DFT results

When AgCu2PS4 (I-4, tetragonal) is calculated with r²SCAN, the density is 4.41 g/cm³, the decomposition energy ΔEd (compound minus competing phases) is 41 meV atom⁻¹ and the cohesive energy (E_coh) is 3.53 eV atom⁻¹.